[r2SCAN+rVV10] CoPSe (P21/c), (100) surface, 11.1 Å film: E_surf = 0.9 J m⁻²
[DFT-HSE06] Ca3ClI2P (P4/mmm): formation enthalpy = -1.7 eV atom⁻¹
[DFT-r2SCAN] AuIn (P6_3/mmc), (10-10) surface, d_slab = 7.4 Å: E_surf = 0.7 J m⁻²
[HSE12s] Au8In (C2/m), (100) surface, 4.3 Å film: theoretical VBM–CBM gap = 0.0 eV
[DFT-r2SCAN] CuHfPt6 (P4/mmm), neutral Pt-on-Cu antisite, 32-atom host supercell: average nearest-neighbor outward relaxation at the defect site = 0.022 Å, maximum host-atom displacement = 0.042 Å
[LDA (VWN)] CN3Nb3Ti (Pm-3m), S-for-C substitution, substituted fraction x = 1/4: near-Fermi-level density of states (DOS, window half-width ≈ 0.4 eV) = 0.424 states/eV per atom
[vdW-DF-cx] Pd5Te (C2/m), (010) surface, d_slab = 7.9 Å: E_vac − E_F = 4.4 eV
[DFT-r2SCAN] Ba2Bi2In2P (C2/m), (010) surface, d_slab = 4.3 Å: E_vac − E_F = 3.4 eV
[HSEsol] HgGa4As4S (R3m), (11-20) surface, 4.0 Å film (remark: doubtful: the cells may differ in a second way, such as a distortion that only some of them made, so their differences needn't come from the stated change): VBM depth below vacuum = 5.9 eV
[DFT (LDA)] AsCu3S4 (P-43m), Si-for-Cu substitution, substituted fraction x = 1/12: near-Fermi-level density of states (DOS, window half-width ≈ 0.4 eV) = 0.383 states/eV per atom
[OFR2] C2Ga2NbZr3 (P3m1), neutral Ga monovacancy (next to 6 Ga, 3 Nb and 3 Zr), 32-atom host supercell: near-Fermi-level density of states (DOS, window half-width ≈ 0.4 eV) = 0.458 states/eV per atom
[DFT-HSE06] SrLa2Cu6 (P6/mmm), (10-10) surface, 12.8 Å film: E_vac − E_F = 3.1 eV
[DFT-PBEsol] AuHfIn (Cmcm), Zn-for-Au substitution, substituted fraction x = 1/10: near-Fermi-level density of states (DOS, window half-width ≈ 0.4 eV) = 0.384 states/eV per atom
[MS-B86bl] Ir2O6Y (P-31m) (remark: not the ground state): theoretical VBM–CBM gap = 0.0 eV
[DFT-r2SCAN] AlLa2OSr (P4/mmm), neutral O monovacancy, 30-atom host supercell: average nearest-neighbor outward relaxation at the defect site = 0.041 Å, maximum host-atom displacement = 0.064 Å
[EAM (force field)] Ag3CoCu2 (P3m1): elastic modulus C44 = 34.24 GPa, Poisson's ratio (Voigt–Reuss–Hill average) = 0.358, aggregate compressional wave velocity V_P = 4.242 km s⁻¹, S-wave velocity of the polycrystalline material = 1.996 km s⁻¹, Debye temperature (elastic) = 273.1 K
[DFT-PBEsol] Pt12W (Im-3), (001) surface, d_slab = 3.7 Å: E_vac − E_F = 5.5 eV
[DFT (LDA)] AlGa2N3 (C222_1), neutral Ga-on-Al antisite, 48-atom supercell, referenced to the pure elements (remark: doubtful: it includes the strain energy of another functional's geometry): ΔE_f = 1.9 eV
[DFT-HSE06] Al3Fe2Ru (P4/mmm), neutral Fe-on-Ru antisite, 24-atom host supercell: near-Fermi-level density of states (DOS, window half-width ≈ 0.4 eV) = 0.267 states/eV per atom, DOS spin polarization near E_F = -8.22 %, net spin magnetic moment per cell = 20.75 μB, highest spin moment of any atom = 2.833 μB
[r2SCAN+SOC] B3C2Gd2 (Cmmm), (010) surface, d_slab = 6.8 Å: E_vac − E_F = 5.6 eV
[r2SCAN+rVV10] Zr2WTiTe8 (C2/m) (remark: doubtful: it includes the strain energy of another functional's geometry): formation enthalpy = -0.7 eV atom⁻¹
[BEEF-vdW] MoN3Zr2 (C2/m), (100) surface, d_slab = 11.4 Å (remark: doubtful: it includes the strain energy of another functional's geometry): E_surf = 2.2 J m⁻²
[DFT-HSE06] As2In5P2Sb (Cm): V/N = 28 Å^3/atom
[DFT-r2SCAN] Cu2GaLaSn (P4/nmm), (100) surface, d_slab = 6.6 Å (remark: doubtful: the cells may differ in a second way, such as a distortion that only some of them made, so their differences needn't come from the stated change): E_surf = 1.3 J m⁻²
[DFT (LDA)] ε-Al8Fe5, Mo-for-Al substitution (12-fold site), substituted fraction x = 1/16: near-Fermi-level density of states (DOS, window half-width ≈ 0.4 eV) = 0.791 states/eV per atom, DOS spin polarization near E_F = -27.74 %, highest spin moment of any atom = 1.665 μB
[DFT-PBEsol] Sc3Pt2Ga (Immm): near-Fermi-level density of states (DOS, window half-width ≈ 0.4 eV) = 0.564 states/eV per atom
[DFT-HSE06] ilmenite-type O3SiZn: theoretical largest energy gap near the Fermi level = 5.930 eV, theoretical occupied-unoccupied gap = 5.930 eV
[SevenNet-0 (machine-learned potential)] Ag2Ba4O (P2_1/m): V/N = 43 Å^3/atom
[DFT-PBEsol] SiZr2 (I4/mcm), Sb-for-Si substitution, substituted fraction x = 1/8: near-Fermi-level density of states (DOS, window half-width ≈ 0.4 eV) = 0.573 states/eV per atom
[DFT-PBEsol] Al8Ti (I4/mmm), (110) surface, d_slab = 12.2 Å: E_vac − E_F = 4.2 eV
[DFT-r2SCAN] Ge4Hf2Ta3 (P2_1/c), Sb-for-Ge substitution (next to 1 Ge, 4 Hf and 4 Ta), substituted fraction x = 1/16: unit-cell parameter a = 7.005 Å, b-axis lattice constant = 6.952 Å, c = 6.869 Å, doped-site bond distance d_avg, averaged over the 9 nearest neighbours = 2.857 Å, atomic volume change ΔΩ/Ω_0 = 1.352 %
[DFT-HSE06] La3Bi2Te (Immm) (remark: doubtful: it includes the strain energy of another functional's geometry): formation enthalpy = -1.5 eV atom⁻¹